{"compound": "cubic calcium fluoride", "system": "point defect S_F, 1 out of 32", "method": "PBEsol", "substitutional energy [eV]": 7.22}